Calculations on a sheet of ε-GaTe in P-6m2 (2 layers) with rev-vdW-DF2 (remark: doubtful) yield an ionization potential of 5.06 eV. In experiments on GaTe (C2/m), the ionisation energy is 4.95 eV.

Calculations on ordered Ta₀.₅Nb₀.₅N(1 1 0) surface in Cmc2₁ (8.2 Å thick layer) with vdW-DF-cx yield an ionization potential of 2.86 eV.